At the DSH level, Au3VS3Se (R3m) shows a computed smallest direct gap of 2.036 eV.
According to hybrid DFT (HSE06), ZnPtH6 (R-3) has a computed band gap of 1.17 eV.
According to DFT-PBEsol, Sc2PdGa3 (P3m1) has a volume of 17.4 Å³ per atom.
According to BEEF-vdW, MoNi2Ga (P4/mmm) (on the lattice of MoNi2Al) has a computed band gap of 0.00 eV.
According to DFT (r2SCAN), BaPdBiO6 (P312) has a volume of 16.3 Å³ per atom.
According to DFT (r2SCAN), Na2GeBr2Cl2 (Cmmm) (+3% uniaxial strain along [010], other dimensions held) (remark: without LO-TO splitting) has a highest zone-center phonon frequency of 207 cm⁻¹.
As measured, Al0.5In0.5N (alloy, wurtzite, P63mc) has an optical gap of 2.56 eV (film, sputtered on sapphire, degenerate n-type 10^20-10^21 cm-3, Burstein-Moss shifted). According to DFT (r2SCAN), InAlN2 (R-3m) (at 6 GPa) has a computed smallest direct gap of 3.153 eV.
At the hybrid DFT (HSE06) level, TiSSe (Pnma) shows a computed band gap of 0.53 eV.
At the DFT (r2SCAN) level, Ge2S3Se (P-3m1) shows a computed smallest direct gap of 0.760 eV.
At the PET-OMat-S (machine-learned potential) level, Ga2Al5P4As3 (R3m) shows a bulk modulus of 73 GPa.
At the DFT-PBEsol level, MgCdZn2Se4 (Amm2) shows a formation energy of -0.76 eV per atom.
According to DFT (r2SCAN), SrSnV2O8 (P-3m1) has a volume of 15.4 Å³ per atom.
According to TM, Sr2Fe2OS2H2 (I4/mmm) has a net magnetic moment of 0.84 μB per atom.
According to HSE06+D3(BJ), HfPt4Se9Te (P3m1) (+2.4% biaxial strain in the (0001) plane, other dimensions held) has a density of states within about 0.4 eV of the Fermi level of 0.175 states/eV per atom, an energy relative to the unstrained cell of 16.79 meV/atom and a mean in-plane stress, positive in tension of 5.327 GPa.
According to DFT (r2SCAN), CoSi2Al6 (P-62m) has a density of states within about 0.2 eV of the Fermi level of 0.191 states/eV per atom.
At the vdW-DF2 level, LaScGa2 (Cmmm) shows a density of states within about 0.4 eV of the Fermi level of 0.778 states/eV per atom.
According to DD-PBE0, orthorhombic SiS2 has a computed band gap of 4.49 eV.
At the DFT (r2SCAN) level, CuO (P3m1) shows a lowest optical phonon at the zone centre (negative if imaginary) of 37.93 cm⁻¹.
According to vdW-DF-cx, Nb2CdCl6 (C2/m) has a density of states within about 0.2 eV of the Fermi level of 0.296 states/eV per atom.
At the DFT (r2SCAN) level, Mo2AlRh (P4/mmm) shows a density of 9.069 g/cm³, a mean distance to the nearest neighbour of 2.574 Å, a lattice constant a of 3.640 Å, a lattice constant c of 4.446 Å and a mean distance from the Al site to its 12 nearest neighbours of 2.773 Å.
According to DFT-PBEsol, Ni6CoSb (P-6m2) has a volume of 11.4 Å³ per atom.
At the CHGNet 0.3.0+D3(BJ) (machine-learned potential) level, HfVI6 (C2/m) shows a volume of 33.9 Å³ per atom.
According to GW (G0W0@HSE06), In2Al3N5 (R3m) (at 10 GPa) has a computed band gap of 2.69 eV.
According to DFT (LDA), Cd4S3Te (Cmmm) has a volume of 21.0 Å³ per atom.